- NbMo2 (P-3m1), (0001) surface, 14.0 Å film: GGA-PBE average nearest-neighbor distance ⟨dNN⟩ 2.672 Å, extent of the slab's atomic coordinates along the surface normal 12.49 Å, separation of the closest pair of atoms 2.476 Å
- orthorhombic PdPtGe2 (Pmn2_1), (010) slab, 5.8 Å thick film: GGA-PBE average nearest-neighbor distance ⟨dNN⟩ 2.522 Å, extent of the slab's atomic coordinates along the surface normal 4.887 Å, separation of the closest pair of atoms 2.502 Å